Task: estimate the HSE06 result for tetragonal strontium stannate (-2.4% uniaxial strain along [110]).
Answer: photon energy at which the absorption coefficient reaches 10 μm⁻¹ 5.339 eV, 589 nm reflectivity 9.429 %, real part of the complex refractive index at 589 nm 1.886, optical extinction coefficient at a wavelength of 589 nm 0.000, real part of the complex refractive index at 193 nm 2.094 and optical extinction coefficient at a wavelength of 193 nm 0.235

Task: estimate the HSE06 result for tetragonal Ge2SiN4 (I-42d, No. 122) (-1% uniaxial strain along [001]).
Answer: photon energy at which the absorption coefficient reaches 10 μm⁻¹ 6.018 eV, 589 nm reflectivity 12.83 %, real part of the complex refractive index at 589 nm 2.116, optical extinction coefficient at a wavelength of 589 nm 0.000, real part of the complex refractive index at 193 nm 2.644 and optical extinction coefficient at a wavelength of 193 nm 0.242

Q: What does TASK give for orthorhombic Pb3CdSe4 (Amm2, No. 38) (at 2 GPa)?
A: The photon energy at which the absorption coefficient reaches 10 μm⁻¹ is 2.307 eV, the 589 nm reflectivity is 37.63 %, the real part of the complex refractive index at 589 nm is 4.168, the real part of the complex refractive index at 193 nm is 1.209 and the optical extinction coefficient at a wavelength of 193 nm is 2.022.

Task: estimate the rev-vdW-DF2 result for monoclinic W3Se3S2Te (Cm, No. 8) (+4.5% shear strain between [100] and [010]).
Answer: photon energy at which the absorption coefficient reaches 10 μm⁻¹ 1.717 eV, 589 nm reflectivity 44.23 %, real part of the complex refractive index at 589 nm 4.755, optical extinction coefficient at a wavelength of 589 nm 0.990, real part of the complex refractive index at 193 nm 1.785 and optical extinction coefficient at a wavelength of 193 nm 2.382